r2SCAN+rVV10 predicts that Sr3H4S5 (P-3m1) has a maximum eigenvalue of the hole effective-mass tensor of 6.17 mₑ, a splitting between the top two valence bands at the VBM of 0.00 eV, a minimum CB to CB+1 separation ΔE_min around the CBM of 0.52 eV and a minimum VB1–VB2 splitting over states near the VBM of 0.00 eV.

r2SCAN with independent particles and HSE06's gap, at 589 nm predicts that tetragonal SnO has a birefringence Δn at 589 nm for a photon energy below the direct gap of 0.284 and a refractive index at 589 nm (for photon energies below the direct gap) of 2.85.

r2SCAN+rVV10 gives HgZnPo2 (No. 122) a volume of 34 Å³ per atom.

DFT-r2SCAN gives Rb2SnO3 (No. 63) (remark: without LO-TO splitting) a highest Γ-point phonon frequency of 684 1/cm.

GW (G0W0 from r2SCAN) gives AlRh(BO3)2 (No. 148) a computed E_g of 4.5 eV.

r2SCAN+rVV10, for the best-conducting or the mean polarisation predicts that BaSrPt2P2 (No. 164) (wavelength: 544, thickness: 10) has a ħω_p of the lowest plasmon (most conductive polarisation or polarisation average) of 3.23 eV.

r2SCAN with spin-orbit coupling gives CsPbF3 (No. 161) a Rashba parameter at the conduction band minimum (r2SCAN) of 1.53 eV Å, a fraction of the CBM spin texture along a single axis (r2SCAN) of 50 %, an overall single-axis fraction of the CBM spin texture (r2SCAN) of 50 % and a valley splitting energy at the top of the valence band with the r2SCAN meta-GGA of 0.000 meV.

PBEsol, at 300 K with vibrations predicts that La2NiGa10 (I4/mmm) has a V(300 K) from PBEsol including phonons of 18.77 Å³ per atom.

DFT-r2SCAN gives petedunnite (CaZnSi2O6) (C2/c) a CBM effective mass of 0.43 mₑ.

DFT-r2SCAN gives Pt5PbGe (No. 129) a volume of 17 Å³ per atom.

DFT-r2SCAN predicts that NaBC4O8 (P4/nbm) has an E_form of -1.5 eV/atom.

r2SCAN+rVV10 gives Y2MgCBr4 (No. 164) an E_form of -1.6 eV/atom.

a model fitted to full electron-phonon transport (PBEsol, on bands fitted to HSE06's, with spin-orbit coupling) gives K3Au3Sb2 (No. 166) (carriers: electrons) a highest direction-averaged electron power factor (PF), modelled by a fit to full matrix elements of 12 μW/(cm K²).

DFT-r2SCAN gives NaGeSbTe3 (P3m1) a clamped-ion dielectric permittivity ε(∞) of 20.60.

DFT-r2SCAN predicts that Ca3AsCl3 (I4132) has a computed Kane energy at the minimum direct band gap of 0.31 eV.

DFT-r2SCAN gives AsP (No. 36) a CBM effective mass of 0.40 mₑ.

DFT-r2SCAN gives WSi2N4 (No. 194) an E_form of -1.1 eV/atom.

DFT-r2SCAN predicts that Na3Ga5S6 (No. 12) has a mass per unit volume of 3.36 g cm⁻³, an E_compound − E_competing phases of 62 meV atom⁻¹ and an atomization energy per atom of 3.44 eV/atom.

DFT-r2SCAN gives LiIr2Zn (No. 225) a mass per unit volume of 14.75 g cm⁻³, an atomization energy per atom of 4.31 eV/atom and a DOS at the Fermi level of 1.044 per eV per atom.

DFT-r2SCAN predicts that HgW2AsS3 (No. 187) has a net spin moment of 0.0 μ_B/atom.

DFT-r2SCAN predicts that Rh4As (No. 65) (remark: the magnetic order is undecided) has a net spin moment of 0.2 μ_B/atom.

DFT-HSE06 predicts that Ca2Sn3Te5 (No. 139) has a computed E_g of 0.7 eV.

Measurements on YBr3 (R-3) find a density of 3.95 g/cm³ (FeCl3 type) and a cohesive energy of 4.12 eV per atom (heats of formation). r2SCAN+rVV10 gives YBr3 (No. 148) a mass per unit volume of 3.99 g cm⁻³, an E_compound − E_competing phases of -245 meV atom⁻¹ and an atomization energy per atom of 4.33 eV/atom.

DD-r2SCANH with spin-orbit coupling predicts that TlLaSe2 (No. 166) has a computed E_g of 2.4 eV.

DFT-r2SCAN predicts that ScWTcOs (No. 129) has an intrinsic resistivity at 300 K of 8 μΩ cm.

DFT-r2SCAN gives Al3B4 (No. 71) a computed E_g of 0.0 eV.

DFT-HSE06 gives ThAg2As2 (No. 164) a computed minimum direct band gap of 1.78 eV and a mass per unit volume of 8.70 g cm⁻³.

DFT-PBEsol gives SrMgZn4P4 (No. 12) (remark: without LO-TO splitting) a highest Γ-point phonon frequency of 335 1/cm.

linear response in PBEsol gives YbPdTl (No. 189) a total EPC strength of 0.26.

r2SCAN+rVV10 predicts that AgScTe2 (No. 166) has a net spin moment of 0.0 μ_B/atom.

DFT-r2SCAN gives La3Ti2N6 (No. 139) a lowest principal value of ρ_e-ph at 300 K from the r2SCAN functional of 41.15 μΩ cm, a resistivity anisotropy ρ_max/ρ_min (r2SCAN) of 326.09, an electrical resistivity due to phonon scattering at 77 K, calculated with Ziman's formula and the r2SCAN functional of 6.16 μΩ cm, a r2SCAN phonon-limited TCR at 300 K of 0.43 % per K, a Drude relaxation time at 300 K (r2SCAN) of 14.9 fs and an intraband plasma energy at the r2SCAN level of 2.31 eV.

r2SCAN+rVV10 predicts that Pb3GeS4 (No. 198) has a static k value of 40.